First-principles data

compound & symmetry & case & theory & remark & binding energy of the solute–vacancy pair (positive values mean binding) [eV] \\
\hline
NbN & P-6m2 & vacancy-assisted Hf migration, substituting for Nb, as a complex with a vacant Nb site & PBEsol on r2SCAN geometries & not checked against measurements & 0.31 \\
RuSi & Pm-3m & vacancy-assisted Sc migration, substituting for Ru, as a complex with a vacant Ru site & RPBE on r2SCAN geometries & not checked against measurements; may not be converged with the cell's size & 0.38 \\
VN & P-6m2 & vacancy-assisted Bi migration, V-site substitutional–vacancy pair, vacancy also on the V site & optB86b-vdW on r2SCAN geometries & not checked against measurements; a structure wasn't relaxed in its final electronic state & 1.12 \\
Pd2Si & P-62m & vacancy-assisted Ti migration, substituting for Pd, as a complex with a vacant Pd site & PBEsol on r2SCAN geometries & not checked against measurements & 0.11 \\
TiN & Fm-3m & vacancy-assisted Rh migration, substituting for Ti, as a complex with a vacant Ti site & PBEsol on r2SCAN geometries & not checked against measurements & 0.50 \\
TiB2 & P6/mmm & vacancy-assisted Zn migration, substituting for Ti, as a complex with a vacant Ti site & optB86b-vdW on r2SCAN geometries & not checked against measurements; may not be converged with the cell's size & -0.05 \\
ZrC & Fm-3m & Mg migration by the vacancy mechanism, on Zr's site, paired with a vacancy of Zr & RPBE on r2SCAN geometries & not checked against measurements & 2.09 \\
Nb4N3 & I4/mmm & vacancy-assisted K migration, substituting for Nb, as a complex with a vacant Nb site & RPBE on r2SCAN geometries & not checked against measurements; the host rearranges differently round the pair and the lone vacancy & 0.26 \\
HfN & Fm-3m & vacancy-assisted Ge migration, substituting for Hf, as a complex with a vacant Hf site & r²SCAN & not checked against measurements & 0.10 \\
MoC & P-6m2 & vacancy-assisted Fe migration, substituting for C, as a complex with a vacant C site & r²SCAN & not checked against measurements & 0.27 \\
WC & P-6m2 & vacancy-assisted Cd migration, substituting for W, as a complex with a vacant W site & r²SCAN & not checked against measurements & 1.00 \\
RhSi & Pnma & Ag migration by the vacancy mechanism, on Rh's site, paired with a vacancy of Rh, axes b < a < c & optB86b-vdW on r2SCAN geometries & not checked against measurements & 0.36 \\
AuAl2 & Fm-3m & vacancy-assisted Ru migration, substituting for Al, as a complex with a vacant Al site & optB86b-vdW on r2SCAN geometries & not checked against measurements & 1.61 \\
MoSi2 & I4/mmm & Cd migration by the vacancy mechanism, on Si's site, paired with a vacancy of Si & optB86b-vdW on r2SCAN geometries & not checked against measurements; may not be converged with the cell's size & -0.06 \\
MoP & P-6m2 & vacancy-assisted Ni migration, substituting for P, as a complex with a vacant P site & RPBE on r2SCAN geometries & not checked against measurements & -0.02 \\
Ni3Si & Pm-3m & vacancy-assisted Re migration, substituting for Ni, as a complex with a vacant Ni site & RPBE on r2SCAN geometries & not checked against measurements & 0.18 \\